Simulation summary

crystal	symmetry	case	theory	remark	result
Sc2NiAg	P4/mmm	-	PET-OMat-S (machine-learned potential)	without LO-TO splitting	highest Γ-point phonon frequency 236 cm-1
ScMnRuSi<sub>2</sub>	I-4m2	-	r2SCAN	-	bulk modulus 153 GPa
SiC<sub>2</sub>N<sub>4</sub>	Pn-3m	Ru<sub>Si</sub>, 1-in-8 replacement	OFR2	-	energy of substitution 6.07 eV
kingstonite (Rh<sub>3</sub>S<sub>4</sub>)	-	neutral Rh<sub>S</sub> (site 2 of 4), cell size N<sub>atoms</sub> = 42	r2SCAN	-	DOS within ~0.4 eV of E<sub>F</sub> 0.307 states/eV per atom
Pd<sub>4</sub>CrCu<sub>11</sub>	Pmmm	intermediate pair	r2SCAN	-	DOS within ~0.4 eV of E<sub>F</sub> 0.388 states/eV per atom; spin polarization near the Fermi level 26.45 %; net μ<sub>spin</sub> per cell 7.489 μ_B; maximum local spin moment 3.458 μ_B; binding energy E<sub>b</sub> of the defect pair (negative for attraction) -0.082 eV
NbOsSb	F-43m	neutral Os<sub>Sb</sub>, 24-atom cell, chemical potentials of the pure elements	LAK	doubtful: it includes the strain energy of another functional's geometry	formation energy E<sub>f</sub> 3.33 eV
α-WC	-	Au<sub>W</sub>, 1-in-18 replacement	PET-MAD-S 1.6 (machine-learned potential)	-	energy of substitution 5.71 eV
Al<sub>3</sub>Ga<sub>5</sub>N<sub>4</sub>P<sub>4</sub>	P1	-	PBEsol+D3(BJ)	doubtful: it includes the strain energy of another functional's geometry	formation energy referenced to the Cm phases of Ga<sub>2</sub>NP and Al<sub>2</sub>NP 16.73 meV/atom